Simulation summary

Task: estimate the r2SCAN result for Sc3HfCd4 (P4/mmm).
Answer: theoretical density 7.354 g/cm3, ⟨dNN⟩ 3.033 Å, lattice constant a 3.484 Å, lattice parameter c 14.19 Å and mean distance d_avg of the 8 nearest atoms from the Cd site 3.036 Å

Q: What does PBEsol give for Al4Ir3RhCo2 (Amm2)?
A: The theoretical density is 11.84 g/cm3, the ⟨dNN⟩ is 2.481 Å, the lattice constant a is 4.058 Å, the b lattice parameter is 4.057 Å, the lattice parameter c is 15.43 Å and the mean distance d_avg of the 12 nearest atoms from the Al site is 2.610 Å.

Task: estimate the r2SCAN result for BaRu2GeP (I4mm).
Answer: theoretical density 7.157 g/cm3, ⟨dNN⟩ 2.562 Å, lattice constant a 4.176 Å, lattice parameter c 11.79 Å and mean distance d_avg of the 4 nearest atoms from the Ge site 2.429 Å

Task: estimate the r2SCAN result for Ba2Pd6SiAs (R-3m).
Answer: theoretical density 7.905 g/cm3, ⟨dNN⟩ 2.588 Å, lattice constant a 6.712 Å, lattice parameter c 16.41 Å and mean distance d_avg of the 6 nearest atoms from the Si site 2.415 Å

Q: What does r2SCAN give for CaCu (Pm-3m)?
A: The theoretical density is 3.904 g/cm3, the ⟨dNN⟩ is 3.059 Å, the lattice constant a is 3.532 Å and the mean distance d_avg of the 8 nearest atoms from the Cu site is 3.059 Å.
In the lab, CaCu (α, Pnma) shows a density of 3.52 g/cm³ (X-ray diffraction).

Q: What does r2SCAN give for Ta2Ir3Co3 (Pm)?
A: The theoretical density is 17.21 g/cm3, the ⟨dNN⟩ is 2.592 Å, the lattice constant a is 5.355 Å, the b lattice parameter is 4.309 Å, the lattice parameter c is 5.376 Å and the lattice parameter β (conventional cell) is 119.8 degrees.

Task: estimate the PBEsol result for HfIr2NiGe2 (P-4m2).
Answer: theoretical density 13.74 g/cm3, ⟨dNN⟩ 2.567 Å, lattice constant a 3.734 Å, lattice parameter c 6.647 Å and mean distance d_avg of the 9 nearest atoms from the Ir site 2.655 Å

Q: What does r2SCAN give for Pt8Cd (I4/mmm)?
A: The theoretical density is 19.70 g/cm3, the ⟨dNN⟩ is 2.798 Å, the lattice constant a is 8.437 Å, the lattice parameter c is 3.963 Å and the mean distance d_avg of the 12 nearest atoms from the Cd site is 2.816 Å.

Q: What does r2SCAN give for ZrTi2WC4 (C2/m)?
A: The theoretical density is 8.025 g/cm3, the ⟨dNN⟩ is 2.175 Å, the lattice constant a is 10.35 Å, the b lattice parameter is 3.132 Å, the lattice parameter c is 5.435 Å and the lattice parameter β (conventional cell) is 100.3 degrees.

Q: What does r2SCAN give for HfV6Mn2 (C2/m)?
A: The theoretical density is 8.178 g/cm3, the ⟨dNN⟩ is 2.494 Å, the lattice constant a is 9.634 Å, the b lattice parameter is 2.950 Å, the lattice parameter c is 9.090 Å and the lattice parameter β (conventional cell) is 111.0 degrees.

Q: What does r2SCAN give for Pd3Fe7 (C2/m) ((010)-layered antiferromagnetic order)?
A: The theoretical density is 8.959 g/cm3 and the ⟨dNN⟩ is 2.513 Å.

Q: What does r2SCAN give for SrAu2In2 (P4/nmm)?
A: The theoretical density is 9.443 g/cm3, the ⟨dNN⟩ is 2.908 Å, the lattice constant a is 4.730 Å, the lattice parameter c is 11.18 Å and the mean first-shell distance at the In site is 2.764 Å.